| compound | symmetry | system | theory | remark | result |
|---|---|---|---|---|---|
| CuScTe2 | No. 160 | - | hybrid DFT (HSE06) | - | mean electron effective mass 2.00 electron masses |
| IrPtSn4 | P4/mmm | - | hybrid DFT (HSE06) | doubtful | energy of mixing from PtSn2 and IrSn2 in the Fm-3m structure -36.59 meV/atom |
| Cd3Hg2Zn3S8 | No. 156 | -1% biaxial strain in the (0001) plane | Stillinger-Weber (force field) | without LO-TO splitting | highest zone-center phonon frequency 451 cm⁻¹ |
| In3GaTeSe3 | Pm | - | EV93 | - | calculated band gap 1.20 eV |
| GeSi3 | No. 156 | at 4 GPa | B1WC | - | calculated smallest direct gap 1.608 eV |
| LaPt2Sn | No. 166 | - | vdW-DF2 | doubtful | mean Fermi velocity 5.704 10⁵ m/s |
| GdCuO2 | No. 194 | - | hybrid DFT (HSE06) | - | volume 16.1 Å³ per atom |
| Al3As2P | No. 44 | - | DFT (r2SCAN) | - | formation energy -0.67 eV per atom |
| PtMn | P4/mmm | -0.8% uniaxial strain along [001] | r2SCAN+rVV10 | - | net magnetic moment 0.00 μB per atom |
| HfZrSnSe6 | No. 146 | - | rVV10 | - | density of states within about 0.4 eV of the Fermi level 0.306 states/eV per atom; highest zone-centre vibration of the computed cell 220.3 cm⁻¹; energy of mixing from HfSn2Se6 and HfZr2Se6 in the R-3 structure 22.20 meV/atom |
| TaWSiC3 | P3m1 | - | DFT (r2SCAN) | - | lowest optical phonon at the zone centre (negative if imaginary) 79.25 cm⁻¹ |
| K3La3S3Te2Se | No. 8 | - | MACE-MPA-0 (machine-learned potential) | - | transverse speed of sound in a polycrystal 2.093 km/s; elastic Debye temperature 214.4 K |
| Cs2Mg2Si2O7 | P-31m | - | DFT (PBEsol) | - | shear modulus (Hill average) 58.46 GPa; Young's modulus (Hill average) 149.1 GPa; elastic constant C11 202.2 GPa; elastic constant C12 82.71 GPa; elastic constant C13 42.58 GPa |
| NbAl | No. 129 | - | PBEsol+DMFT | - | largest lasting moment of a d shell in the paramagnet 0.113 μB; largest instantaneous moment of a d shell 1.744 μB; mass enhancement of the quasiparticles 1.082 |
| Na2Li2SnO4 | No. 12 | - | CAM-B3LYP | - | calculated band gap 6.87 eV |
| Ge4S5O3 | P1 | - | DFT (LDA) | - | volume 19.0 Å³ per atom |